First-principles data

BiAsO3 in P2_1/c
functional: DFT (r2SCAN)
formation energy: -1.31 eV per atom

Tl3Nb2Se4 in R3m
functional: r2SCAN+rVV10
formation energy: -0.75 eV per atom

K2Lu2HfO6 in C2/m
functional: DFT (r2SCAN)
formation energy: -3.23 eV per atom

CoRuSiP in Pmn2_1
functional: DFT (r2SCAN)
formation energy: -0.57 eV per atom

Be2GaSi2N5 in Cc
functional: DFT (r2SCAN)
formation energy: -1.22 eV per atom

La11Al12O35 in Amm2
functional: DFT (r2SCAN)
formation energy: -3.50 eV per atom

W2NiRh2Ir3 in Amm2
functional: DFT (r2SCAN)
formation energy: -0.28 eV per atom

Hf2TiO6 in Pbca
functional: DFT (r2SCAN)
formation energy: -3.60 eV per atom

Nb2TeSe3I4 in Cm
functional: r2SCAN+rVV10
formation energy: -0.63 eV per atom

Zn3Al2Sn3N8 in Pc
functional: r2SCAN+rVV10
formation energy: -0.52 eV per atom

ScZrW2MoC5 in Pmn2_1
functional: DFT (r2SCAN)
formation energy: -0.44 eV per atom

Mo12Ge11Si13H in Pm, no spin
functional: DFT (r2SCAN)
formation energy: -0.29 eV per atom